crystal, space group, case, theory, remark, result
"hydrogenated silicon-rich silicon nitride (SRN, a-SiN:H, H atomic fraction 13%) represented by Si₅₂N₅₆H₁₆", -, "one triplet O2 molecule, at one cell's lowest site, centred 2.16 Å from the nearest atom of the undisturbed glass, closest contact O to H 2.08 Å, at rest", r2SCAN+rVV10, the glass is a bond-switching model; the search can miss sites where the gas takes an electron or reacts, "QTAIM charge of the molecule -0.11 e; retained fraction of the free molecule's spin moment, m/m_free 0.95; intramolecular bond length 1.231 Å; max. atomic displ. (host atoms) 0.12 Å; strain energy stored in the glass 0.03 eV"
C, #227, "substitutional Al next to substitutional As, charge +2, atom: Al with 9 C at 1.79 to 2.18 Å and 1 As at 2.23 Å, part of the defect", r2SCAN ΔSCF, "such values missed their lab check, which had only other elements; one k-point can split like atoms by about 0.3 eV; less sure, as charge may have moved towards the hole", Al 2p XPS chemical shift vs. Al on the C site (q = -1) 6.16 eV; final-state screening term in ΔE_B(Al 2p) relative to Al_C(q = -1) -0.10 eV
"freestanding ZrO₂ membrane with (101) faces and 6 cation layers, derived from the polar oIII polymorph (Pca2_1)", -, "polar axis c, 1×2 cell, with 1 × (O²⁻ added on the positive face and O²⁻ taken off on the negative face) per 74 Å² cell", r2SCAN+rVV10, not checked against measurements, "out-of-plane distance between metal-ion layers 1 and 2, numbered from the positively poled face 1.612 Å"
a-InGaZnO (In:Ga:Zn = 1:1:2), -, metal atom (of those within 4 Å) whose 1s level changes most at an O vacancy (charge +2), LAK ΔSCF on r2SCAN geometries, "not checked against measurements; a learned potential made the glass; without the cell's charged background, about 0.2 eV higher per unit of positive charge; most sites include a lasting rearrangement of the glass", "mean shift in In 3d core-electron binding energy (ΔCEBE) across 7 sites where the atom is indium, measured from that element's average in the defect-free film 0.22 eV; In 3d binding energy minus its mean value in the defect-free film (minimum over 7 In sites) -0.49 eV; In 3d chemical shift with respect to the average In 3d binding energy in the defect-free film, highest of 7 sites where that atom is indium 0.83 eV"
sphalerite ZnSe, -, "Al-for-Zn substitution next to a N-for-Se substitution, charge 0, atom: Zn with 1 N at 2.02 Å and 3 Se at 2.53 to 2.55 Å, 2.0 Å from the defect", HSE06 ΔSCF on r2SCAN geometries, "such values missed their lab check, which had only other elements", Zn 2p core-electron binding energy shift (ΔCEBE) relative to the pristine lattice -0.12 eV
free-standing (1̄11) slab of monoclinic (P21/c) HfO₂ with 6 cation layers, -, "bare, doped with 2 Y for Hf and 1 O vacancy per 44 Å² cell, dopants in the middle layers", r2SCAN+rVV10, not checked against measurements, solution energy E_sol with respect to C-type Y₂O₃ and monoclinic HfO₂ 0.818 eV per Y; vacuum-level step change abs(ΔE_vac(doped) − ΔE_vac(undoped)) 0.52 eV
CdMg₃Te₄, #215, "Se-for-Te substitution, an ordered alloy, with the pure elements as reservoirs", rev-vdW-DF2 with HSE06 band edges, not checked against measurements, defect formation energy E^f for a mid-gap Fermi level -0.66 eV; q minimizing the formation energy E_f(q) at E_F = E_g/2 above the VBM 0.00 e
polar orthorhombic ZrO₂ (space group Pca2_1) with 6.25% of the cations replaced by Ge and 6.25% by Ti, -, "stress-free, one quasi-random Zr28Ge2Ti2O64 cell", r2SCAN, not checked against measurements; the polar phase is strongly distorted, direction-averaged optical permittivity 5.02
N at the Σ9 (111)/(-1-15)[1-10] asymmetric tilt grain boundary in fcc Cu, -, "interstitial, 3.01 solute atoms per nm²", r2SCAN, a lower structure may exist, "closest N-Cu approach 1.93 Å; N solute Bader net charge -1.11 e; GB expansion along the plane normal, referenced to the clean GB 0.18 Å"
the reaction HCOOH* → CHOH* + O* on Ru(0001) precovered with 1.3 dmpd per nm², -, "1.59 nm² cell, dmpd: 2,4-dimethylpentadienyl", optB88-vdW//rev-vdW-DF2, the same calculation in rev-vdW-DF2 missed its lab check on clean surfaces' barriers; the clean surface's cell may differ in width, "transition-state energy relative to that on the clean surface, both referenced to the gas phase 0.01 eV"
fluorite CaF₂, -, "O-for-F substitution next to interstitial F, charge 0, atom: Ca with 7 F at 2.29 to 2.34 Å and 1 O at 2.67 Å, 2.7 Å from the defect", r2SCAN, the ground state's spin is unsure, QTAIM atomic charge of Ca in the ground state 1.69 e; defect-induced change in the Bader charge on calcium 0.00 e
transition state of the gas-phase ligand exchange TaH3Cp2 + AlH3 → TaH4Cp + AlH2Cp, -, "singlet path, step 1 of 2", ωB97X-D3(BJ), -, imaginary frequency ν‡ (absolute value) 119 cm⁻¹; tantalum–aluminum interatomic distance for the additional bond joining the reactants 2.81 Å; Mayer bond order (MBO) of the additional Ta–Al bond linking the reactants 0.44; hydrogen–aluminum interatomic distance for the additional bond joining the reactants 1.80 Å; Mayer bond order (MBO) of the additional H–Al bond linking the reactants 0.40; sum of Hirshfeld charges on the atoms of the first reactant 0.15 e
TaC, #225, Bi-for-Ta substitution, r2SCAN, not checked against measurements, solution energy of Bi relative to bulk Bi and bulk Ta 8.03 eV
baddeleyite-type HfO₂, -, "Ti-for-Hf substitution next to a Zr-for-Hf substitution, charge -2, spin 1, about C1 symmetry, nucleus: Hf with 7 O at 2.05 to 2.25 Å, 4.02 Å from the atom with the most spin", DD-PBE0 on HSE06 geometries, hardly checked against measurements for such a metal; the isotropic part lacks core polarization, ¹⁷⁷Hf isotropic hyperfine parameter a_iso 2.31 MHz; ¹⁷⁷Hf dipolar HFC A_dip (A∥ = A_iso + 2A_dip) 0.19 MHz
clean rutile SnO₂(110), -, "surface O atom (bonded to H and 2 Sn; level with the adsorbate-free surface's top heavy atom) beside reacted hexafluoroacetylacetone (enol) (split into C5HF6O2 (on Sn) and H (on O)), coverage 0.78 per nm²", r2SCAN ΔSCF on r2SCAN+rVV10 geometries, "its lab check passed, but had no case like this; other products may be lower", "O 1s core-level binding energy (CLBE, from the surface's pre-adsorption vacuum level, aligned to one measured peak) 538.64 eV; oxygen 1s core-electron binding energy shift (ΔCEBE) from the same level in the substrate 1.70 eV; initial-state contribution to the O 1s core-level shift relative to the substrate peak 0.66 eV; final-state term of ΔE_B(O 1s) relative to the substrate peak 1.04 eV"
bare β-Si3N4(0001), -, "N atom (in C6H17N2Si; bonded to 2 C and Si, and to Si of the surface; N-C 1.50 Å, N-Si 2.06 Å, N-surface Si 1.81 Å) of reacted SiMe2(NMe2)2 (split into C6H17N2Si (on N and Si) and H (on N)), coverage 0.67 per nm²", r2SCAN ΔSCF on r2SCAN+rVV10 geometries, "its lab check passed, but had no case like this; the surface is metastable, as it has a lower form; other products may be lower", "N 1s core-level binding energy (CLBE, from the surface's pre-adsorption vacuum level, aligned to one measured peak) 405.78 eV; nitrogen 1s core-electron binding energy shift (ΔCEBE) from the same level in the substrate 3.14 eV; initial-state contribution to the N 1s core-level shift relative to the substrate peak 2.88 eV; final-state term of ΔE_B(N 1s) relative to the substrate peak 0.26 eV"
IrAl₃, #194, "freestanding (0001) thin film (t = 0.39 nm), 3 atomic layers, both faces Al-terminated and cut 1.32 Å above the next Al/Ir layer, 300 K, current along [1-100]", PBEsol + non-self-consistent spin-orbit coupling on rescaled r2SCAN geometries, "not checked against measurements; run without spin, though it may be magnetic", ballistic conductance per unit width G/W 3.63 G₀/nm; G_ballistic/A 0.727 ×10¹⁵ S/m²; bulk-normalized ballistic conductance per area 2.79; conductivity relative to bulk at the same constant relaxation time 1.51
F loss from WOF₄* to give WOF₃* and F* on the Si-terminated (112) facet of tetragonal-phase WSi₂ already carrying 6.4 Cl adatoms per nm², -, 1.24 nm² cell, r2SCAN+rVV10//rev-vdW-DF2, the same calculation in rev-vdW-DF2 missed its lab check on clean surfaces' barriers; the layer has a lower arrangement that the search missed; the surface itself rearranges; may include a further rebuilding of the surface, transition-state energy referenced to the vapor-phase reactant 0.15 eV
gas-phase reaction Ta(OH)₂I₃ + H₂O → Ta(OH)₃I₂ + HI, -, -, ωB97M-V//ωB97X-D3(BJ), -, Eckart tunneling correction factor for the highest transition state at 100 °C 1; Eckart tunneling correction factor for the highest transition state at 200 °C 1; Eckart tunneling correction factor for the highest transition state at 300 °C 1; Eckart tunneling correction factor for the highest transition state at 400 °C 1
Ni₃Si, #221, Ta interstitial defect, PBEsol on r2SCAN geometries, "not checked against measurements; a lower, disordered structure isn't counted; it pushes an atom of Ni off its site", Ta defect formation energy (reference: elemental bulk Ta) 4.08 eV
a parallel bilayer of GaSe-type GaTe with its upper layer shifted 5/12 of the cell's long diagonal from AbbA AbbA stacking, -, "sites lettered from the bottom, anions in capitals, AbbA BccB is at 1/3", r2SCAN+rVV10, not checked against measurements, E − E(AbbA BccB) 10.11 meV per unit cell; vdW gap d_vdW (atomic plane to atomic plane) 3.628 Å; electrostatic potential of the top vacuum region relative to the bottom one -25.5 mV
hydrogen-passivated Ge(100)-2×1 surface with one hydrogen atom on each dimer atom, -, "etch step (*Ge)2(*GeH)Ge• + CCl4(g) → (*Ge)2(*GeH)GeCl + CCl3(g) (the dangling bond taking Cl from CCl4), 1.28 nm² cell", r2SCAN+rVV10, "its k-points omit Γ, so the gap may be too wide", "slab LUMO energy vs. vacuum after reaction, with any gas-phase product removed -3.83 eV"
Sn–O bond cleavage in the tin silicate cluster model SnF₃–OSi(OH)₃ by aqueous H₂O₂ with the reagent's O–O bond left intact, -, "3 further explicit waters, etchant at 1 mol/L, a path on which the metal first binds the new group", LC-ωPBE-D3(BJ)/SMD//B3LYP-D4, "this method missed its lab check; the metal has fewer neighbors than in many solids, so may react far more easily than its film; the metal may hold too few waters; ωB97M-V's barriers on metals are below measured ones; forms with a further bridge, which can be much lower, were left out", Gibbs energy of activation at 25 °C taken as the largest increase from the reactants or any preceding minimum 70.9 kJ/mol; lg(k/s⁻¹) per bond from Eyring theory at 25 °C and c(etchant) = 1 mol/L 0.4
"one Ti atom on free-standing single-layer h-BN with one missing B atom, under 6% biaxial tensile strain", -, -, rev-vdW-DF2 on r2SCAN+rVV10 geometries, the same calculation in r2SCAN+rVV10 missed its lab check, energy at the most stable site relative to an adatom on the pristine sheet -11.20 eV; energy of the penetration transition state referenced to the adatom on the pristine sheet -10.94 eV